{"formula": "FeV2O6", "sg": "C2/m", "xc": "r2SCAN+U", "energy of formation [eV per atom]": -2.19, "experimental value": "FeV2O6 (phase not stated): formation enthalpy = -1899 kJ/mol (298 K)"}
{"formula": "ZrTi2Ru", "sg": "Immm", "xc": "r2SCAN", "energy of formation [eV per atom]": -0.39}